Calculated properties

| crystal | symmetry | system | functional | remark | result |
|---|---|---|---|---|---|
| dissociation of adsorbed SiH₃N(CH₃)₂ into adsorbed N(CH₃)₂ and SiH₃ on the Co/Si-terminated CoSi(100) surface bearing 3.4 CO per nm² | - | simulation cell of 1.17 nm² in the surface plane | harmonic transition-state theory on r²SCAN+rVV10//rev-vdW-DF2 | the same calculation in rev-vdW-DF2 missed its lab check on clean surfaces' barriers; the energy of spin polarization is rev-vdW-DF2's; only an estimate, as no saddle converged; the slab's lower magnetic state isn't used; may be too fast, as any rise to the separated fragments isn't counted | log10(sr) at 300 °C, with sr the reactive sticking coefficient without blocking by the layer 0.0 |
| third transition state in the aqueous cleavage of the Si-O bond of Si(OH)3-OSi(CH3)3 (a cluster model of a silylated oxide or low-k film) by H3PO4 | - | 3 further explicit waters, etchant at 1 mol/L, associative path; at this point: H transfer | B3LYP-D4/C-PCM | - | internuclear distance of the scissile Si–O bond to the leaving group 1.812 angstrom; absolute value of the imaginary frequency 223 cm-1 |
| Cl/GaN(101̄0) with 4.1 Cl atoms nm⁻² adsorbed on the originally clean surface | - | lateral cell area of 0.99 nm² | HSE06//r²SCAN+rVV10 | - | shift of the vacuum level from the unmodified surface, relative to the potential deep in the slab 1.02 eV |
| fluorine-covered germanium (111) surface | - | reaction H(g) + F* → HF(g) (abstraction by a radical) at a surface Ge atom, 1.25 nm² slab cell | transition-state theory on HSE06-D3(BJ)//r²SCAN+rVV10 | r2SCAN+rVV10 missed its lab check on barriers | base-10 logarithm of the per-site rate (s⁻¹, per free site) of barrier crossing from the gas at 1 Torr and 300 °C 2.4; base-10 logarithm of the per-site rate (s⁻¹, per free site) of barrier crossing from the gas at 1 Torr and 400 °C 3.0; base-10 logarithm of the per-site rate (s⁻¹, per free site) of barrier crossing from the gas at 1 Torr and 500 °C 3.4 |
| cubic InP | F4̄3m | Cd(In)–O(P), charge 0, atom: O with 3 In at 2.24 Å and 1 Cd at 2.69 Å, part of the defect | PBEsol ΔSCF on r²SCAN geometries | such values missed their lab check; HSE06 may give another structure; one k-point can split like atoms by about 0.3 eV | O 1s core-level binding energy shift relative to substitutional O on the P site in charge state +1 -0.45 eV |
| zircon-type ZrSiO₄ | - | V(Zr), charge -1, spin 1/2, about C1 symmetry, nucleus: Si with 4 O at 1.63 Å, 3.47 Å from the atom with the most spin | DD-PBE0 on HSE06 geometries | this charge is never the stable one; the state is in doubt | Voronoi spin population of the atom 0.000 electrons |
| gas-phase formation of VO(OOH)Cl₂ and HCl from VOCl₃ and H₂O₂ by protonolysis | - | - | r²SCAN-D4//ωB97X-D3(BJ) | the same calculation in ωB97M-V missed its lab check on transition metals' reaction enthalpies | ΔrH(298 K) -16.9 kJ mol⁻¹ |
| clean α-quartz SiO₂(0001) closed with siloxane bridges | - | one impact of a neutral 50 eV Ar atom, incidence ⊥ surface, top-layer O 1.66 Å off the incident axis, another O 1.59 Å off it at depth 0.2 Å, slab T = 0 K, depth from the top host atom (+ below, − above) | r²SCAN molecular dynamics | the total energy wasn't well conserved; one trajectory, not a mean | projectile kinetic energy Ek at time 549.8 fs 0.02 eV |
| a-InGaZnO (In:Ga:Zn = 5:1:3) | - | O atom (bonded to 2 In and 2 Zn; 3.40 Å from the defect) at an O vacancy holding one H (charge +1; as H on metal; the missing O was bonded to 2 In and 2 Zn; nearest metals Zn at 1.9 Å, Zn at 2.0 Å, In at 2.2 Å, In at 2.4 Å and Ga at 3.3 Å) | HSE06 on r²SCAN geometries | such values missed their lab check; a learned potential made the glass | ¹⁷O quadrupole coupling constant (C_Q) 4.42 MHz |
| amorphous In-Zn oxide (In:Zn = 1:2) | - | In atom (with a share of the trapped electrons; neighbours O at 2.11, 2.21 and 2.22 Å; nearest metal Zn at 2.61 Å; 2.76 Å from the defect) at interstitial H (charge -1; as a hydroxyl; nearest metals In at 2.5 Å, In at 2.6 Å, In at 2.8 Å, In at 2.9 Å and In at 3.3 Å) | r²SCAN ΔSCF | not checked against measurements; a learned potential made the glass; metals trap two of the electrons, and in HSE06 such forms are almost never as stable as charge +1; includes a lasting rearrangement of the glass; without the cell's charged background, about 0.2 eV higher per unit of positive charge | core-electron binding energy shift ΔCEBE of In 3d from the In mean in the defect-free film -0.04 eV |
| amorphous Al2O3 with 7.2 F per nm² | - | C atom (bonded to 3 H and Si; one of 3 alike) of intact adsorbed SiHMe3, coverage 0.90 per nm² | r²SCAN ΔSCF on r²SCAN+rVV10 geometries | its lab check passed, but had no case like this; one small patch, and a learned potential made the glass; the surface is metastable, as it has a lower form | C 1s binding energy (referenced to the vacuum level of the adsorbate-free surface, calibrated to one measured line) 290.32 eV |
| diamond cubic Si | Fd3̄m | In(Si)–Crᵢ, charge 0, spin 5/2, about C3v symmetry, nucleus: Si with 4 Si at 2.35 to 2.36 Å, 4.5 Å from the atom with the most spin, mean of 3 alike | HSE | the isotropic part lacks core polarization | Fermi-contact hyperfine coupling a for silicon-29 -2.40 MHz; ²⁹Si anisotropic HFCC A_aniso (A∥ = A_iso + 2A_aniso) -0.18 MHz |
| ZrSi₂ | Cmcm | Ar at a vacancy trap on the Zr sublattice, Ar at a site neighboring 10 Si | r²SCAN+rVV10 on rescaled r²SCAN geometries | not checked against measurements | interstitial Ar–vacancy binding energy without zero-point correction (positive = attractive) 3.45 eV; Eb(Ar–vacancy) for interstitial Ar (positive = bound, incl. r²SCAN ZPE) 3.44 eV |
| the reaction HCOOH* → COOH* + H* on Ru(0001) precovered with 2.0 CH2CHCHCH2 per nm² | - | 1.02 nm² cell | RPBE//rev-vdW-DF2 | any barrier to entering the layer is left out | energy of the activated complex relative to the reactant in the gas phase 0.55 eV |
| one Ag adatom on strained Cu(110) (εxx = εyy = +3%) | - | - | transition-state theory on r²SCAN+rVV10 | not checked against measurements; the prefactor is assumed, and may be tenfold off | single-path rate of place exchange between adatom and surface atom at 25 °C 6700 s⁻¹; single-path rate of place exchange between adatom and surface atom at 100 °C 320000 s⁻¹; single-path rate of place exchange between adatom and surface atom at 250 °C 2.7e+07 s⁻¹; single-path rate of place exchange between adatom and surface atom at 400 °C 3.1e+08 s⁻¹ |
| free-standing (101) slab of monoclinic (P21/c) ZrO₂ with 8 cation layers | - | H₂O adsorbed on both faces, 2 per 42 Å² on each | r²SCAN+rVV10 | not checked against measurements; sensitive to the arrangement of H | magnitude of the vacuum-level step across the film 0.00 eV; ionisation energy change ΔIE from the bare film (bulk band-edge reference, two-face average) 0.92 eV |
| amorphous Ga-Zn oxide (Ga:Zn = 5:1) | - | O atom (neighbours Ga at 1.82 Å (which has 4 O), Ga at 1.83 Å (4 O), Zn at 2.02 Å (5 O)), defect-free, quenched sample 3, 1 eV broadening, energy scale calibrated to ZnO's measured peak | LAK with a full core hole on r²SCAN geometries | such values missed their lab check; a learned potential made the glass | oxygen K-edge photoabsorption onset (defined by σ reaching 0.25 Mb) 532.74 eV; intensity-weighted mean energy of the O K-edge absorption (528–548 eV) 538.43 eV; location of the 1st of 2 maxima in the O K-edge absorption cross-section 534.5 eV; O K-edge XAS peak position (peak 2 of 2) 543.1 eV |
| pristine Co(0001) | - | N atom (bonded to 3 C, and to Co of the surface) of intact adsorbed NMe3, θ = 1.19 nm⁻² | r²SCAN ΔSCF on r²SCAN+rVV10 geometries | its lab check passed, but had no case like this | N 1s core-level binding energy (CLBE, Fermi-level reference, aligned to one measured peak) 399.93 eV |
| one NH₃ molecule on free-standing monolayer h-BN with a pyrene-shaped 16-atom pore (four fused rings) whose 10 edge atoms are each terminated by one H | - | after relaxation the defect differs on its two sides, one called upper | HSE06-D3(BJ) on r²SCAN+rVV10 geometries | r2SCAN+rVV10 missed its lab check on the few such cases measured | adsorption energy (in its physisorption well on the way out below, negative if bound) -0.300 eV; adsorption energy (in its physisorption well on the upper side on the way in, negative if bound) -0.280 eV |
| rutile SnO₂ | - | Hg(Sn), charge -1, spin 1/2, about C2h symmetry, nucleus: Sn with 6 O at 2.03 to 2.08 Å, 3.72 Å from the atom with the most spin, mean of 2 alike | DD-PBE0 on HSE06 geometries | - | Voronoi spin population of the atom 0.001 electrons |
| gas-phase protonolysis TS for SiH₂Cl₂ + CH₃CH₂OH → SiH₂ClOCH₂CH₃ + HCl | - | reaction path with 2S+1 = 1 | ωB97X-D3(BJ) | - | absolute value of the imaginary frequency 198 cm-1; Hirshfeld charge of the first reactant fragment -0.25 e |
| surface step Al(C₂H₅)₂* + CuCl* → Al(C₂H₅)₂Cl* + Cu* on the Al/Cu-terminated (001) surface of η2-CuAl, indexed with b < c < a | - | - | harmonic transition-state theory on optB88-vdW//rev-vdW-DF2 | the same calculation in rev-vdW-DF2 missed its lab check on barriers; the path's real top is probably higher; only an estimate, as no saddle converged | log10 of the forward rate coefficient in s⁻¹ per surface site at 200 °C, for unit coverages of the reactants 7.3; log10 of the forward rate coefficient in s⁻¹ per surface site at 300 °C, for unit coverages of the reactants 8.3; log10 of the forward rate coefficient in s⁻¹ per surface site at 400 °C, for unit coverages of the reactants 8.9; log10 of the reverse rate constant in s⁻¹ at 300 °C, per site at unit coverages 8.3 |
| WC | P6̄m2 | free-standing (0001) nanofilm (thickness 1.28 nm), 9 atomic layers thick, W-terminated top and bottom, top side covered with 6.8 ordered Cl adatoms per nm², current in the [112̄0] direction at 300 K | r²SCAN | not checked against measurements; the adsorbed atoms are so close that they probably repel and overlap | ballistic Landauer conductance per width 5.53 G₀/nm; ballistic electrical conductance divided by cross-section area 0.335 ×10¹⁵ S/m²; bulk-normalized ballistic conductance per area 1.27; fraction of bulk conductivity at the same constant scattering time 0.998; ballistic conductance normalised by that of the bare film for the same transport direction 0.851 |
| layered hexagonal (held flat) BeO | - | stress-free | r²SCAN+rVV10 | - | mean net Bader charge of Be 1.76 e; mean net Bader charge of O -1.76 e |
| Si-H bond cleavage in SiH(GeH₃)(OH)-H (a cluster model of SiGe) by F⁻ in aqueous solution | - | 3 added explicit waters, c(etchant) = 1 mol/L, along the associative path | LC-ωPBE-D3(BJ)/SMD//B3LYP-D4 | this method missed its lab check; no saddle was found, so a constrained structure stands in for it | first transition-state free energy referenced to the reactants at infinite separation (silicon–fluorine bond formation, 25 °C) 50.2 kJ mol⁻¹; Gibbs free energy of TS2 (Si–H bond cleavage) relative to the separated reactants at 25 °C 93.3 kJ mol⁻¹ |
| low-k organosilicate glass (SiCOH) with a 1:1 CH3:Si ratio (Si₂₂C₂₂O₃₃H₆₆ supercell) | - | reaction Si-O + CH3OH → Si-OCH3 + H-O of one molecule with one Si-O bond, single site chosen for a low-energy product: bond length 1.63 Å, Si under attack with 4 O neighbors, departing O with 2 Si neighbors and a bond angle of 128° | transition-state theory on r²SCAN+rVV10 | not checked against measurements; the glass is a bond-switching model; no tunnelling or back reaction | log10(A/s⁻¹) at 900 °C (ZPE term included in A) 12.6 |
| lone vanadium adatom on suspended monolayer 1H-MoSe₂ with one oxygen dopant replacing an Se atom of the upper face | - | - | RPBE on r²SCAN+rVV10 geometries | the same calculation in r2SCAN+rVV10 missed its lab check; a lower state that displaces an atom of the sheet isn't counted | adsorption energy at the most stable site, relative to the isolated atom (positive = bound) 2.09 eV; most favourable site energy, adatom on the perfect sheet taken as zero -0.54 eV |
| bare Ir(111) | - | O atom (in O3Ru; bonded to Ru, and to Ir of the surface; one of 2 alike) of the adsorbed product of the step RuO4 → RuO3* + O*, coverage 0.98 per nm² | PBEsol ΔSCF on r²SCAN+rVV10 geometries | its lab check passed, but had no case like this; the product may have lower forms | O 1s core-level binding energy (CLBE, Fermi-level reference, aligned to one measured peak) 530.00 eV |
| monoclinic HfO₂ | - | Br(O), charge state -1, at the O site coordinated by 3 Hf at 2.04–2.14 Å | r²SCAN | - | q_Bader(O) for one atom 4.4 Å from the defect center -1.33 e; q_Bader(Hf) for one atom 4.5 Å from the defect center 2.63 e; Bader charge on a single Hf atom at 5.2 Å from the defect centre, the lower of 2 distinct values there 2.44 e; Hf QTAIM charge (single atom, 5.2 Å from the defect centre, higher-valued of 2 site types there) 2.55 e |
| the reaction Ru(acac)2(CO)2* → Ru(CH3C(O)CC(CH3)O)(acac)(CO)2* + H* on Al-terminated RuAl(100) precovered with 2.5 CH3 per nm² | - | 1.61 nm² cell, acac: acetylacetonate | harmonic transition-state theory on RPBE//rev-vdW-DF2 | the barrier may be far too high, as the path may not begin at the reactant's lowest pose; any barrier to entering the layer is left out; may be too fast, as any rise to the separated fragments isn't counted | log10(sr) at 300 °C, with sr the reactive sticking coefficient without blocking by the layer -5.3 |
| AuAl₂ | Fm3̄m | Cd(Au), chemical potentials bounded by the elemental phases or spontaneous vacancy formation, competing compounds not considered | RPBE on r²SCAN geometries | not checked against measurements | Cd impurity formation energy in the Au-rich limit, referenced to bulk Cd 2.22 eV; Cd impurity formation energy in the Al-rich limit, referenced to bulk Cd 0.96 eV |
| the aqueous cleavage of the In-O bond of In(OH)2(H2O)-OSn(OH)3 (a cluster model of an oxide of In, Ga, Zn or Sn, such as IGZO or ITO) by OH⁻ | - | 3 further explicit waters, etchant at 1 mol/L, hydrolysis | ωB97M-V/SMD//B3LYP-D4 | this method missed its lab check; the metal has fewer neighbors than in many solids, so may react far more easily than its film; the metal may hold too few waters; ωB97M-V's barriers on metals are below measured ones; forms with a further bridge, which can be much lower, were left out | gas-phase electronic component of the free-energy barrier at 25 °C 5.5 kJ mol⁻¹; continuum solvation component of the Gibbs free energy barrier at 25 °C 31.9 kJ mol⁻¹; ZPE contribution to ΔG‡ at 25 °C -0.5 kJ mol⁻¹; thermal contribution to the activation enthalpy (excluding zero-point energy) at 25 °C -4.2 kJ mol⁻¹; entropic barrier −TΔS‡ at 25 °C 8.2 kJ mol⁻¹ |